First-principles data

When the reaction SiHOC(CH3)(CHC(CH3)(O))* → SiOC(CH3)(CHC(CH3)(O))* + H* on Ni/Si-terminated NiSi(010) (axes b < a < c) is calculated with RPBE//rev-vdW-DF2, the activation barrier from the adsorbed reactant is 0.23 eV.

When splitting of Mo(CH3)Cl3* into co-products MoCl3* and CH3* on the (110) face of molybdenum is calculated with optB88-vdW//rev-vdW-DF2 (remark: the same calculation in rev-vdW-DF2 missed its lab check; a bond is so stretched that an adsorbate may be little more than its pieces; further bonds break past the saddle; the top lies below the separated reactants or products), the activation barrier from the adsorbed reactant is 0.14 eV.

When I loss from SiClI2* to give SiClI* and I* on the Si-terminated (10-11) facet of hexagonal-phase MoSi2 is calculated with r²SCAN+rVV10//rev-vdW-DF2 (remark: the same calculation in rev-vdW-DF2 missed its lab check; the surface itself rearranges), the activation barrier from the adsorbed reactant is 0.11 eV.

When the reaction SiCl2F2* → SiClF2* + Cl* on Si-terminated Mo3Si(110) is calculated with RPBE//rev-vdW-DF2 (remark: DFT didn't follow the whole path; the reactant is unbound in this method, so this means little), the activation barrier from the adsorbed reactant is 0.65 eV.

We ran RPBE//rev-vdW-DF2 on the reaction CH3CH(CH3)NCHCH3* → CH3CH(CH3)NCCH3* + H* on Al/Ni-terminated NiAl(110) and found that its activation barrier from the adsorbed reactant is 1.11 eV and its energy of the transition state relative to the gas-phase reactant is 1.09 eV.

When the surface reaction cyclo[CCH2CH2CHCHCH2CH2CH](ads) → cyclo[CCH2CH2CHCHCHCH2CH](ads) + H(ads) on Rh(211) is calculated with rev-vdW-DF2 (remark: this method missed its lab check), the activation barrier from the adsorbed reactant is 0.43 eV.

When the reaction cyclo[C(C)CCC(CC)CHCH]* → cyclo[C(C)CCC(C)CHCH]* + C* on Ru(10-15) is calculated with optB88-vdW//rev-vdW-DF2 (remark: the same calculation in rev-vdW-DF2 missed its lab check), the activation barrier from the adsorbed reactant is 1.70 eV.

We ran optB88-vdW//rev-vdW-DF2 on the reaction CH3* → CH2* + H* on Ir(211) (remark: the same calculation in rev-vdW-DF2 missed its lab check) and found that its activation barrier from the adsorbed reactant is 0.18 eV.

We ran r²SCAN+rVV10//rev-vdW-DF2 on the reaction BBB* → B2* + B* on Al-terminated θ-CuAl2(001) (remark: the same calculation in rev-vdW-DF2 missed its lab check; the saddle has no imaginary mode on a rigid slab) and found that its activation barrier from the adsorbed reactant is 0.83 eV.

We ran RPBE//rev-vdW-DF2 on the reaction Ta(NH)I5* → TaI5* + NH* on N-terminated ε-TaN(10-11) (remark: a pose with a barely broken bond is lower; the path may rise further; the barrier may be far too high, as the path may not begin at the reactant's lowest pose; only an estimate, as no saddle converged; a reactant or product has no intact minimum) and found that its activation barrier from the adsorbed reactant is 0.02 eV.

When dissociation of adsorbed C2H2 into adsorbed CHC and an adsorbed H atom on Al-terminated γ-TiAl(110) is calculated with r²SCAN+rVV10//rev-vdW-DF2 (remark: the same calculation in rev-vdW-DF2 missed its lab check; the slab's lower magnetic state isn't used), the activation barrier from the adsorbed reactant is 0.57 eV and the energy of the transition state relative to the gas-phase reactant is -2.28 eV.

When SiBr3Cl* decomposition to SiBr2Cl* + Br* on the Si termination of C49-TiSi2(021) in the a < c < b cell setting is calculated with RPBE//rev-vdW-DF2 (remark: DFT didn't follow the whole path; the reactant is unbound in this method, so this means little), the activation barrier from the adsorbed reactant is 0.88 eV.

When the reaction SiCl2OC(CH3)(CHC(CH3)(O))* → SiClOC(CH3)(CHC(CH3)(O))* + Cl* on Si-terminated MnP-type RhSi(011) (axes b < a < c) is calculated with optB88-vdW//rev-vdW-DF2 (remark: the same calculation in rev-vdW-DF2 missed its lab check), the activation barrier from the adsorbed reactant is 0.20 eV.

When the reaction cyclo[CCHCHCHCH]* → CHCHCHCHC* on Al/Rh-terminated RhAl(110) is calculated with optB88-vdW//rev-vdW-DF2 (remark: the same calculation in rev-vdW-DF2 missed its lab check; the saddle has no imaginary mode on a rigid slab), the activation barrier from the adsorbed reactant is 1.17 eV.

We ran RPBE//rev-vdW-DF2 on the bond-breaking step that turns adsorbed AlH(CH2CHCH2) into adsorbed Al(CH2CHCH2) plus hydrogen adatom on Al/Ir-terminated IrAl(110) and found that its activation barrier from the adsorbed reactant is 0.16 eV.

When the reaction cyclo[CH(SiH)CHCHCHCH]* → cyclo[CH(Si)CHCHCHCH]* + H* on Co/Si-terminated CoSi2(110) is calculated with optB88-vdW//rev-vdW-DF2 (remark: the same calculation in rev-vdW-DF2 missed its lab check; the saddle has no imaginary mode on a rigid slab), the activation barrier from the adsorbed reactant is 0.51 eV.

When the reaction Si(CH3)2(N(C(CH3)(NCH(CH3)2))(CH(CH3)2))* → Si(CH3)(N(C(CH3)(NCH(CH3)2))(CH(CH3)2))* + CH3* on Cu(111) is calculated with RPBE//rev-vdW-DF2 (remark: a lower path, on which other bonds change too, may exist; the barrier may be too low, as DFT didn't follow the whole path), the activation barrier from the adsorbed reactant is 1.86 eV.

We ran RPBE//rev-vdW-DF2 on Ta(CH2)(CH3)(ads) → Ta(CH3)(ads) + CH2(ads) on TaSi2(10-12) with Si termination and found that its activation barrier from the adsorbed reactant is 1.12 eV.

When Mo(NH2)Cl2* dissociation to Mo(NH)Cl2* and H* on the Mo/N termination of β-Mo2N(001) is calculated with optB88-vdW//rev-vdW-DF2 (remark: the same calculation in rev-vdW-DF2 missed its lab check), the activation barrier from the adsorbed reactant is 1.65 eV.

We ran optB88-vdW//rev-vdW-DF2 on the reaction CH3N(CH2)CHCN(CH2)CH3* → CH3N(CH2)CCHN(CH2)CH2* + H* on Ni-terminated δ-Ni2Si(100) (axes b < a < c) (remark: the same calculation in rev-vdW-DF2 missed its lab check; the barrier may be too low, as DFT didn't follow the whole path) and found that its activation barrier from the adsorbed reactant is 1.01 eV.

When the reaction AlH2(N(CH3)2)* → AlH2* + N(CH3)2* on Al/Co-terminated CoAl(110) is calculated with optB88-vdW//rev-vdW-DF2 (remark: the same calculation in rev-vdW-DF2 missed its lab check), the activation barrier from the adsorbed reactant is 0.97 eV and the energy of the transition state relative to the gas-phase reactant is -2.42 eV.

When the reaction TaCp(CO)4* → Ta(CO)4* + (Cp)* on Al-terminated Al3Ta(110) is calculated with r²SCAN+rVV10//rev-vdW-DF2 (remark: the same calculation in rev-vdW-DF2 missed its lab check), the activation barrier from the adsorbed reactant is 0.91 eV and the energy of the transition state relative to the gas-phase reactant is -0.02 eV.

When the reaction CoCp2* → Co(cyclo[CCHCHCHCH])(Cp)* + H* on Co/Si-terminated CoSi(100) is calculated with rev-vdW-DF2 (remark: this method missed its lab check), the activation barrier from the adsorbed reactant is 0.20 eV and the energy of the transition state relative to the gas-phase reactant is -1.22 eV.

When the reaction cyclo[CH2CH2CH2CHCH]* → cyclo[CH2CH2CHCHCH]* + H* on Si-terminated TiSi(210) (axes b < c < a) is calculated with optB88-vdW//rev-vdW-DF2 (remark: the same calculation in rev-vdW-DF2 missed its lab check), the activation barrier from the adsorbed reactant is 0.84 eV and the energy of the transition state relative to the gas-phase reactant is -0.06 eV.